First-principles data

Formula; Symmetry; Functional; cv at 298 K [J/g·K]
scheelite holmium orthovanadate; -; r2SCAN; 0.394
SrZrSi2O7; P21/c; r2SCAN; 0.540
Ba2H2Se; P-3m1, no. 164; r²SCAN+rVV10; 0.268
HgCd2Te3; Cmc2_1, no. 36; r²SCAN+rVV10; 0.181
Bi2Se2S; R3m, no. 160; r²SCAN+rVV10; 0.198
CsPO2N2H4; P4_32_12, no. 96; r2SCAN; 0.556
antiferroelectric sodium cyanide; Pmmn, no. 59; r2SCAN; 1.28
Li2CoGeS4; Pc; r2SCAN; 0.633